Calculated properties

a-InGaZnO4 at a low density of 4.75 g/cm³, O atom (bonded to 2 In and 1 Ga; 3.98 Å from the defect) at an O vacancy (charge +2; the missing O was bonded to 1 In, 1 Ga and 1 Zn; nearest metals In at 2.4 Å, Zn at 2.5 Å, Ga at 3.0 Å, Ga at 3.4 Å and Zn at 3.8 Å) / r2SCAN meta-GGA (remark: not checked against measurements; a learned potential made the glass; includes a lasting rearrangement of the glass; without the cell's charged background, about 0.2 eV higher per unit of positive charge; with the core hole its sign may differ) / O 1s XPS binding energy shift (initial-state approximation) referenced to the mean of all O sites in the defect-free film -0.21 eV / defect-induced initial-state shift in the O 1s binding energy of the same atom -0.42 eV